- triclinic MgC5P2H16O9Cl2 (P-1, triclinic), neutral v(C) (site 4 of 5), 70-site supercell, all Δμ = 0 relative to the elemental phases: r2SCAN+D3(BJ) ΔE_f -0.41 eV
- AlPSiS, neutral v(Si) in a sheet, 48-site supercell, all Δμ = 0 relative to the elemental phases: GGA-PBEsol ΔE_f 1.70 eV